First-principles data

Task: estimate the r²SCAN+rVV10 result for a sheet of PbSnSe2 in R3m (2 layers).
Answer: mean NN distance 2.799 Å, distance between the outermost atomic planes 13.68 Å and average interlayer spacing 8.242 Å

Task: estimate the r2SCAN result for CaY₂Ru(110) surface in P4/mmm (12.0 Å film).
Answer: mean NN distance 3.031 Å, film thickness measured between the outermost atomic centers 10.68 Å and minimum nearest-neighbour distance 2.717 Å

Task: estimate the r2SCAN result for BeP₂(001) surface in C2/c (7.5 Å film).
Answer: mean NN distance 2.137 Å, film thickness measured between the outermost atomic centers 6.320 Å and minimum nearest-neighbour distance 2.050 Å

Q: What does r2SCAN give for the (11-20) surface of Pd7Ag2 in P-31m (9.6 Å film)?
A: The mean NN distance is 2.713 Å, the film thickness measured between the outermost atomic centers is 8.468 Å and the minimum nearest-neighbour distance is 2.679 Å.

Task: estimate the PBEsol result for the (0001) surface of GdCd3 in P63/mmc (7.4 Å film).
Answer: mean NN distance 3.083 Å, film thickness measured between the outermost atomic centers 5.103 Å and minimum nearest-neighbour distance 3.037 Å

Task: estimate the r2SCAN result for CrWN₂(112̄0) surface in R3m (8.5 Å film) (remark: not the ground state).
Answer: mean NN distance 2.040 Å, film thickness measured between the outermost atomic centers 7.691 Å and minimum nearest-neighbour distance 1.938 Å

Task: estimate the PBEsol result for a (001) slab of LiInF₃ (about 13 Å thick (on the ordered crystal's own axes), with Al for the outermost In).
Answer: mean NN distance 1.856 Å, distance between the outermost atomic planes 10.72 Å and minimum distance d_min from a substitution site to any atom in the rest of the slab 1.690 Å

Task: estimate the r2SCAN result for NiBi₂(001) surface in Pa3̄ (9.7 Å film).
Answer: mean NN distance 2.634 Å, film thickness measured between the outermost atomic centers 7.940 Å and minimum nearest-neighbour distance 2.585 Å

Task: estimate the r2SCAN result for SrCuZnGe₂(100) surface in P4/nmm (4.3 Å film).
Answer: mean NN distance 2.591 Å, film thickness measured between the outermost atomic centers 2.718 Å and minimum nearest-neighbour distance 2.420 Å

Task: estimate the r2SCAN result for the (10-10) surface of IrF3 in R-3c (4.3 Å film).
Answer: mean NN distance 1.949 Å, film thickness measured between the outermost atomic centers 5.140 Å and minimum nearest-neighbour distance 1.866 Å

Q: What does PBEsol give for a (101̄0) slab of Pd₄Cu₃Ga₂ (about 7 Å thick (on the ordered crystal's own axes), with Mn for the outermost Cu)?
A: The mean NN distance is 2.520 Å, the distance between the outermost atomic planes is 5.883 Å and the minimum distance d_min from a substitution site to any atom in the rest of the slab is 2.509 Å.

Q: What does r2SCAN give for SrMg₃SnN₄(010) surface in Cm (3.4 Å film)?
A: The mean NN distance is 2.007 Å, the film thickness measured between the outermost atomic centers is 1.725 Å and the minimum nearest-neighbour distance is 1.924 Å.